First-principles data

Co5Si [P4/mmm], (101) surface, 9.9 Å film | PBEsol | avg. NN distance rNN: 2.321 Å | slab thickness between the outermost nuclei: 8.939 Å | shortest nearest-neighbor distance: 2.270 Å
CoNi₂Cu [R3̄m], (112̄0) face, 7.4 Å thick film | r2SCAN+rVV10 | E_surf: 2.7 J m⁻²